Calculated properties

Task: estimate the rMGGAC result for CdS (P4_2/mnm).
Answer: calculated E_gap 2.4 eV
In the lab, CdS (P63mc) shows a band gap of 2.53 eV (298 K).